Computed values

Hf3Zr4TaN8 (space group P3m1) was studied in PBEsol, where its ΔEf equals -1.85 eV atom⁻¹.
A 2D sheet of W2MoS4Te2 (space group Cm) (1 layer thick) was studied in rev-vdW-DF2, where its ΔEf equals -0.60 eV atom⁻¹.
MnW3B8 (space group Pm) was studied in PBEsol, where its ΔEf equals -0.36 eV atom⁻¹.
Within optB88-vdW, ZrTeSe (space group Cm) (remark: doubtful: it includes the strain energy of another functional's geometry) is found to have a ΔEf of -1.03 eV atom⁻¹.
BaTeSe2 (space group C2/c) was studied in PBEsol, where its ΔEf equals -1.03 eV atom⁻¹.
Within PET-OMat-S (machine-learned potential), MgSc2In (space group Pmmm) is found to have a ΔEf of -0.26 eV atom⁻¹.
Within LDA, Ti3Ir2CuGaAl2 (space group Amm2) (remark: doubtful: it includes the strain energy of another functional's geometry) is found to have a ΔEf of -0.69 eV atom⁻¹.
Within HSE06, γ′-Ni3Al (space group Pm-3m) (remark: doubtful: it includes the strain energy of another functional's geometry) is found to have a ΔEf of -0.47 eV atom⁻¹. In the lab, it shows a formation enthalpy of -153.1 kJ/mol.
HfZrIBr3Cl2 (space group P1) was studied in LDA (remark: doubtful: it includes the strain energy of another functional's geometry), where its ΔEf equals -1.82 eV atom⁻¹.
Within r2SCAN+D3(BJ)-ATM+SOC, stannite CuZn2InS4 (space group I-42m) (remark: doubtful: it includes the strain energy of another functional's geometry) is found to have a ΔEf of -0.86 eV atom⁻¹.
In4SeS7 (space group Cm) was studied in r2SCAN+D3(BJ), where its ΔEf equals -0.63 eV atom⁻¹.
rhombohedral silver fulminate (AgNCO) was studied in r2SCAN+D4 (remark: doubtful: it includes the strain energy of another functional's geometry), where its ΔEf equals 0.34 eV atom⁻¹.
Within r2SCAN, AlPtNi12Cu2 (space group I4/mmm) is found to have a ΔEf of -0.10 eV atom⁻¹.
Within r2SCAN, K2MnGeF6 (space group R-3) is found to have a ΔEf of -2.70 eV atom⁻¹.
Co3Cu4Al (space group P3m1) was studied in PET-OMat-S (machine-learned potential), where its ΔEf equals 0.07 eV atom⁻¹.
FePt4Zn (space group P4/mmm) was studied in PBEsol, where its ΔEf equals -0.29 eV atom⁻¹.